{"compound": "free-standing (001) slab of polar orthorhombic (Pca21) ZrO2 with 2 cation layers", "system": "bulk polarization along c, 1×2 supercell, transfer of 1 O²⁻ per 53 Å² cell to the positive termination from the negative one, polarity assigned as cleaved", "method": "one-shot HSE06 on r²SCAN+rVV10 orbitals and geometries", "remark": "not checked against measurements; the film left that phase as it relaxed, and what it became depends on the search; the k-mesh can miss a band edge", "ionization energy at the positive polar face [eV]": 8.16, "IP (P⁻ surface) [eV]": 7.88, "electron affinity (EA) on the face with positive polarisation charge [eV]": 2.81, "EA (negative polar face) [eV]": 2.53, "theoretical E_gap (counting any surface states) [eV]": 5.35}
{"compound": "a free-standing (100) film of 6 cation layers cut from monoclinic (P21/c) Hf0.5Zr0.5O2", "system": "Hf and Zr in alternate planes, in-plane lattice relaxed, with areas as cut, bare", "method": "HSE06 on r²SCAN+rVV10 geometries", "remark": "not checked against measurements; the k-mesh can miss a band edge", "average ionization potential of the two surfaces [eV]": 8.27, "mean electron affinity of the two faces [eV]": 3.22, "theoretical E_gap (counting any surface states) [eV]": 5.05}
{"compound": "free-standing HfO2 slab (parent phase: tetragonal P42/nmc, orientation: (001), cation layers: 6)", "system": "orientation given for a 3.6 × 3.6 × 5.2 Å bulk cell, top and bottom each with 2 × (O exchanged for 2 F) per 25 Å²", "method": "one-shot HSE06 on r²SCAN+rVV10 orbitals and geometries", "remark": "this method missed its lab check; it may have no barrier to the lower form; only metastable; the k-mesh can miss a band edge", "average bulk-referenced IP of the two surfaces [eV]": 9.43}